DFT results

1. Mn4Al3Zn (Im-3m): RPA@PBEsol (remark: doubtful: it includes the strain energy of another functional's geometry) mixing enthalpy with respect to Pm-3m MnAl and Pm-3m MnZn 22.37 meV atom⁻¹
2. Mn2AlZn (P4/mmm): RPA@PBEsol (remark: doubtful: it includes the strain energy of another functional's geometry) mixing enthalpy with respect to Pm-3m MnAl and Pm-3m MnZn 33.81 meV atom⁻¹